First-principles data

the protonolysis reaction GaH2(CH3)(g) + H2(g) → GaH3(g) + CH4(g) was studied in transition-state theory with Eckart tunneling on CCSD(T)//ωB97X-D3(BJ) (remark: the same calculation in ωB97M-V missed its lab check on rates; its basis overbinds saddles with such heavy atoms, so the barrier is probably too low), where its log₁₀[k∞(100 °C)/(cm³ molec⁻¹ s⁻¹)] equals -30.3, its log₁₀[k∞(200 °C)/(cm³ molec⁻¹ s⁻¹)] equals -26.7, its log₁₀[k∞(300 °C)/(cm³ molec⁻¹ s⁻¹)] equals -24.2 and its log₁₀[k∞(400 °C)/(cm³ molec⁻¹ s⁻¹)] equals -22.4.
the homogeneous gas reaction SiF4 + SiHCl → SiHClFSiF3 (bond insertion) was studied in transition-state theory with Eckart tunneling on CCSD(T)//ωB97X-D3(BJ) (remark: the same calculation in ωB97M-V missed its lab check on rates; may be far slower at low pressure), where its log₁₀[k∞(100 °C)/(cm³ molec⁻¹ s⁻¹)] equals -21.2, its log₁₀[k∞(200 °C)/(cm³ molec⁻¹ s⁻¹)] equals -19.6, its log₁₀[k∞(300 °C)/(cm³ molec⁻¹ s⁻¹)] equals -18.5 and its log₁₀[k∞(400 °C)/(cm³ molec⁻¹ s⁻¹)] equals -17.7.
the protonolysis reaction GeCl3I(g) + HI(g) → GeCl2I2(g) + HCl(g) was studied in transition-state theory with Eckart tunneling on CCSD(T)//ωB97X-D3(BJ) (remark: the same calculation in ωB97M-V missed its lab check on rates; its basis overbinds saddles with such heavy atoms, so the barrier is probably too low), where its log₁₀[k∞(100 °C)/(cm³ molec⁻¹ s⁻¹)] equals -33.6, its log₁₀[k∞(200 °C)/(cm³ molec⁻¹ s⁻¹)] equals -29.3, its log₁₀[k∞(300 °C)/(cm³ molec⁻¹ s⁻¹)] equals -26.4 and its log₁₀[k∞(400 °C)/(cm³ molec⁻¹ s⁻¹)] equals -24.4.
Within transition-state theory with Eckart tunneling on ωB97M-V//ωB97X-D3(BJ), the homogeneous gas reaction RhH(CO)4 + Br → Rh(CO)4 + HBr (abstraction by Br) (remark: not checked against measurements; in ωB97M-V at 300 °C it's limited by collisions, so only an upper bound; overstated, as the saddle lies below the reactants) is found to have a log₁₀[k∞(100 °C)/(cm³ molec⁻¹ s⁻¹)] of -9.5, a log₁₀[k∞(200 °C)/(cm³ molec⁻¹ s⁻¹)] of -9.5, a log₁₀[k∞(300 °C)/(cm³ molec⁻¹ s⁻¹)] of -9.6 and a log₁₀[k∞(400 °C)/(cm³ molec⁻¹ s⁻¹)] of -9.7.
Within transition-state theory with Eckart tunneling on r2SCAN-D4//ωB97X-D3(BJ), the addition WO2Cl2(g) + GeH4(g) → W(GeH3O)(OH)Cl2(g) (remark: not checked against measurements; needs a change of spin, so may be far slower; may be far slower at low pressure; a path in another spin may be far faster; strong spin-orbit coupling is left out) is found to have a log10 k_HPL (singlet pathway, T = 100 °C, k in cm³/molecule/s) of -41.3, a log10 k_HPL (singlet pathway, T = 200 °C, k in cm³/molecule/s) of -35.4, a log10 k_HPL (singlet pathway, T = 300 °C, k in cm³/molecule/s) of -31.6 and a log10 k_HPL (singlet pathway, T = 400 °C, k in cm³/molecule/s) of -28.8.
the gas-phase ligand exchange Sb(N(CH3)2)3 + Zn(C2H5)2 → Sb(N(CH3)2)2(C2H5) + Zn(N(CH3)2)(C2H5) was studied in transition-state theory with Eckart tunneling on r2SCAN-D4//ωB97X-D3(BJ) (remark: not checked against measurements), where its log₁₀[k∞(100 °C)/(cm³ molec⁻¹ s⁻¹)] equals -22.2, its log₁₀[k∞(200 °C)/(cm³ molec⁻¹ s⁻¹)] equals -21.1, its log₁₀[k∞(300 °C)/(cm³ molec⁻¹ s⁻¹)] equals -20.3 and its log₁₀[k∞(400 °C)/(cm³ molec⁻¹ s⁻¹)] equals -19.8.
the gas-phase silylation Ni(tmeda)Cl2 + SiHCl3 → Ni(SiCl3)(tmeda)Cl + HCl (tmeda: tetramethylethylenediamine) was studied in transition-state theory with Eckart tunneling on PBE0-D3(BJ)//ωB97X-D3(BJ) (ωB97X-V for some structures) (remark: not checked against measurements), where its log₁₀[k∞(100 °C)/(cm³ molec⁻¹ s⁻¹)] equals -30.5, its log₁₀[k∞(200 °C)/(cm³ molec⁻¹ s⁻¹)] equals -27.3, its log₁₀[k∞(300 °C)/(cm³ molec⁻¹ s⁻¹)] equals -25.3 and its log₁₀[k∞(400 °C)/(cm³ molec⁻¹ s⁻¹)] equals -23.8.
the gas-phase abstraction Rh(EtCp)(CO)2 + CH3 → Rh(cyclo[C(CH2CH2)CHCHCHCH])(CO)2 + CH4 was studied in transition-state theory with Eckart tunneling on r2SCAN-D4//ωB97X-D3(BJ) (remark: not checked against measurements), where its log₁₀[k∞(100 °C)/(cm³ molec⁻¹ s⁻¹)] equals -18.4, its log₁₀[k∞(200 °C)/(cm³ molec⁻¹ s⁻¹)] equals -17.6, its log₁₀[k∞(300 °C)/(cm³ molec⁻¹ s⁻¹)] equals -16.9 and its log₁₀[k∞(400 °C)/(cm³ molec⁻¹ s⁻¹)] equals -16.4.
the gas-phase ligand exchange GeH2(CH3)2 + Al(CH3)3 → GeH(CH3)3 + AlH(CH3)2 was studied in transition-state theory with Eckart tunneling on ωB97M-V//ωB97X-D3(BJ) (remark: not checked against measurements), where its log₁₀[k∞(100 °C)/(cm³ molec⁻¹ s⁻¹)] equals -29.1, its log₁₀[k∞(200 °C)/(cm³ molec⁻¹ s⁻¹)] equals -26.1, its log₁₀[k∞(300 °C)/(cm³ molec⁻¹ s⁻¹)] equals -24.1 and its log₁₀[k∞(400 °C)/(cm³ molec⁻¹ s⁻¹)] equals -22.7.
the gas-phase protonolysis MoO2I2 + HN(CH3)2 → MoO2(N(CH3)2)I + HI was studied in transition-state theory with Eckart tunneling on PBE0-D3(BJ)//ωB97X-D3(BJ) (remark: the same calculation in ωB97M-V missed its lab check on rates), where its log₁₀[k∞(100 °C)/(cm³ molec⁻¹ s⁻¹)] equals -17.4, its log₁₀[k∞(200 °C)/(cm³ molec⁻¹ s⁻¹)] equals -16.7, its log₁₀[k∞(300 °C)/(cm³ molec⁻¹ s⁻¹)] equals -16.3 and its log₁₀[k∞(400 °C)/(cm³ molec⁻¹ s⁻¹)] equals -16.0.
Within transition-state theory with Eckart tunneling on PBE0-D3(BJ)//ωB97X-D3(BJ), the protonolysis reaction Zr(CH3O)2Cl2(g) + CH3OH(g) → Zr(CH3O)3Cl(g) + HCl(g) (remark: the same calculation in ωB97M-V missed its lab check on rates) is found to have a log₁₀[k∞(100 °C)/(cm³ molec⁻¹ s⁻¹)] of -16.2, a log₁₀[k∞(200 °C)/(cm³ molec⁻¹ s⁻¹)] of -15.9, a log₁₀[k∞(300 °C)/(cm³ molec⁻¹ s⁻¹)] of -15.6 and a log₁₀[k∞(400 °C)/(cm³ molec⁻¹ s⁻¹)] of -15.5.
gas-phase silyl group transfer between Mo(CH2CHCH2)4 and Si2H6 producing Mo(CH2CHCH2)3(SiH3) and SiH3CH2CHCH2 was studied in transition-state theory with Eckart tunneling on ωB97M-V//ωB97X-D3(BJ) (remark: not checked against measurements; part of the path wasn't followed, so the barrier may be higher), where its log₁₀[k∞(100 °C)/(cm³ molec⁻¹ s⁻¹)] equals -41.6, its log₁₀[k∞(200 °C)/(cm³ molec⁻¹ s⁻¹)] equals -35.9, its log₁₀[k∞(300 °C)/(cm³ molec⁻¹ s⁻¹)] equals -32.3 and its log₁₀[k∞(400 °C)/(cm³ molec⁻¹ s⁻¹)] equals -29.6.
Within transition-state theory with Eckart tunneling on PW6B95-D3(BJ)//ωB97X-D3(BJ), the gas-phase protolysis RuCp2 + CH3CH2OH → Ru(CH3CH2O)Cp + CpH (remark: the same calculation in ωB97M-V missed its lab check on rates) is found to have a log₁₀[k∞(100 °C)/(cm³ molec⁻¹ s⁻¹)] of -43.2, a log₁₀[k∞(200 °C)/(cm³ molec⁻¹ s⁻¹)] of -36.9, a log₁₀[k∞(300 °C)/(cm³ molec⁻¹ s⁻¹)] of -32.8 and a log₁₀[k∞(400 °C)/(cm³ molec⁻¹ s⁻¹)] of -30.0.
Within transition-state theory with Eckart tunneling on PW6B95-D3(BJ)//ωB97X-D3(BJ), gas-phase silyl group transfer between BBr3 and Si2Cl6 producing BBr2SiCl3 and SiBrCl3 (remark: not checked against measurements) is found to have a log₁₀[k∞(100 °C)/(cm³ molec⁻¹ s⁻¹)] of -46.2, a log₁₀[k∞(200 °C)/(cm³ molec⁻¹ s⁻¹)] of -39.8, a log₁₀[k∞(300 °C)/(cm³ molec⁻¹ s⁻¹)] of -35.6 and a log₁₀[k∞(400 °C)/(cm³ molec⁻¹ s⁻¹)] of -32.6.
Within transition-state theory with Eckart tunneling on PW6B95-D3(BJ)//ωB97X-D3(BJ), the gas-phase protolysis NbCp(CO)4 + HI → NbI(CO)4 + CpH (remark: the same calculation in ωB97M-V missed its lab check on rates) is found to have a log₁₀[k∞(100 °C)/(cm³ molec⁻¹ s⁻¹)] of -30.9, a log₁₀[k∞(200 °C)/(cm³ molec⁻¹ s⁻¹)] of -27.4, a log₁₀[k∞(300 °C)/(cm³ molec⁻¹ s⁻¹)] of -25.0 and a log₁₀[k∞(400 °C)/(cm³ molec⁻¹ s⁻¹)] of -23.4.
the protonolysis reaction SiF4(g) + CH3CH(CH3)OH(g) → SiF3OCH(CH3)2(g) + HF(g) was studied in transition-state theory with Eckart tunneling on CCSD(T)//ωB97X-D3(BJ) (remark: the same calculation in ωB97M-V missed its lab check on rates), where its log₁₀[k∞(100 °C)/(cm³ molec⁻¹ s⁻¹)] equals -26.1, its log₁₀[k∞(200 °C)/(cm³ molec⁻¹ s⁻¹)] equals -23.7, its log₁₀[k∞(300 °C)/(cm³ molec⁻¹ s⁻¹)] equals -22.1 and its log₁₀[k∞(400 °C)/(cm³ molec⁻¹ s⁻¹)] equals -21.0.
the gas-phase reaction MoCp2 + Si(OH)(CH3)(OSiH3)2 → MoH(OSi(CH3)(OSiH3)2)Cp2 (second reactant: a molecular model of a silanol beside a methyl; surface modeled: a low-k organosilicate) was studied in transition-state theory with Eckart tunneling on PBE0-D3(BJ)//ωB97X-D3(BJ) (remark: not checked against measurements; needs a change of spin, so may be far slower; another path, which needs no crossing of spins, may set the rate), where its log10 k_HPL (singlet pathway, T = 100 °C, k in cm³/molecule/s) equals -20.2, its log10 k_HPL (singlet pathway, T = 200 °C, k in cm³/molecule/s) equals -19.7, its log10 k_HPL (singlet pathway, T = 300 °C, k in cm³/molecule/s) equals -19.3 and its log10 k_HPL (singlet pathway, T = 400 °C, k in cm³/molecule/s) equals -18.9.
the gas-phase ligand exchange BBr3 + AlI3 → BBr2I + AlBrI2 was studied in transition-state theory with Eckart tunneling on PBE0-D3(BJ)//ωB97X-D3(BJ) (remark: not checked against measurements; overstated, as the saddle lies below the reactants), where its log₁₀[k∞(100 °C)/(cm³ molec⁻¹ s⁻¹)] equals -12.4, its log₁₀[k∞(200 °C)/(cm³ molec⁻¹ s⁻¹)] equals -13.1, its log₁₀[k∞(300 °C)/(cm³ molec⁻¹ s⁻¹)] equals -13.6 and its log₁₀[k∞(400 °C)/(cm³ molec⁻¹ s⁻¹)] equals -13.9.
Within transition-state theory with Eckart tunneling on CCSD(T)//ωB97X-D3(BJ), the metathesis reaction HfCl4 + GeH4 → HfHCl3 + GeH3Cl in the gas phase (remark: not checked against measurements; its basis overbinds saddles with such heavy atoms, so the barrier is probably too low) is found to have a log₁₀[k∞(100 °C)/(cm³ molec⁻¹ s⁻¹)] of -34.0, a log₁₀[k∞(200 °C)/(cm³ molec⁻¹ s⁻¹)] of -29.5, a log₁₀[k∞(300 °C)/(cm³ molec⁻¹ s⁻¹)] of -26.6 and a log₁₀[k∞(400 °C)/(cm³ molec⁻¹ s⁻¹)] of -24.5.
Within transition-state theory with Eckart tunneling on ωB97M-V//ωB97X-D3(BJ), the gas-phase protolysis WOFI3 + HI → WOI4 + HF (remark: this method missed its lab check on rates) is found to have a log₁₀[k∞(100 °C)/(cm³ molec⁻¹ s⁻¹)] of -22.6, a log₁₀[k∞(200 °C)/(cm³ molec⁻¹ s⁻¹)] of -20.9, a log₁₀[k∞(300 °C)/(cm³ molec⁻¹ s⁻¹)] of -19.7 and a log₁₀[k∞(400 °C)/(cm³ molec⁻¹ s⁻¹)] of -18.9.
Within transition-state theory with Eckart tunneling on r2SCAN-D4//ωB97X-D3(BJ), the gas-phase protolysis Ir(CH2CHCHCH2)Cp + HI → Ir(CH2CHCHCH2)I + CpH (remark: the same calculation in ωB97M-V missed its lab check on rates) is found to have a log₁₀[k∞(100 °C)/(cm³ molec⁻¹ s⁻¹)] of -24.9, a log₁₀[k∞(200 °C)/(cm³ molec⁻¹ s⁻¹)] of -22.5, a log₁₀[k∞(300 °C)/(cm³ molec⁻¹ s⁻¹)] of -20.9 and a log₁₀[k∞(400 °C)/(cm³ molec⁻¹ s⁻¹)] of -19.8.
Within transition-state theory with Eckart tunneling on PBE0-D3(BJ)//ωB97X-D3(BJ), the protonolysis reaction SiCl4(g) + (CH3)2NNH2(g) → SiCl3NHN(CH3)2(g) + HCl(g) (remark: the same calculation in ωB97M-V missed its lab check on rates) is found to have a log₁₀[k∞(100 °C)/(cm³ molec⁻¹ s⁻¹)] of -23.8, a log₁₀[k∞(200 °C)/(cm³ molec⁻¹ s⁻¹)] of -22.0, a log₁₀[k∞(300 °C)/(cm³ molec⁻¹ s⁻¹)] of -20.8 and a log₁₀[k∞(400 °C)/(cm³ molec⁻¹ s⁻¹)] of -19.9.
Within transition-state theory with Eckart tunneling on CCSD(T)//ωB97X-D3(BJ), the protonolysis reaction MoO2I2(g) + H2O2(g) → MoO2(OOH)I(g) + HI(g) (remark: the same calculation in ωB97M-V missed its lab check on rates; its basis overbinds saddles with such heavy atoms, so the barrier is probably too low) is found to have a log₁₀[k∞(100 °C)/(cm³ molec⁻¹ s⁻¹)] of -21.2, a log₁₀[k∞(200 °C)/(cm³ molec⁻¹ s⁻¹)] of -19.9, a log₁₀[k∞(300 °C)/(cm³ molec⁻¹ s⁻¹)] of -19.0 and a log₁₀[k∞(400 °C)/(cm³ molec⁻¹ s⁻¹)] of -18.3.
Within transition-state theory with Eckart tunneling on PW6B95-D3(BJ)//ωB97X-D3(BJ), the protonolysis reaction TaHBr4(g) + H2(g) → TaH2Br3(g) + HBr(g) (remark: the same calculation in ωB97M-V missed its lab check on rates) is found to have a log₁₀[k∞(100 °C)/(cm³ molec⁻¹ s⁻¹)] of -30.4, a log₁₀[k∞(200 °C)/(cm³ molec⁻¹ s⁻¹)] of -26.4, a log₁₀[k∞(300 °C)/(cm³ molec⁻¹ s⁻¹)] of -23.8 and a log₁₀[k∞(400 °C)/(cm³ molec⁻¹ s⁻¹)] of -21.9.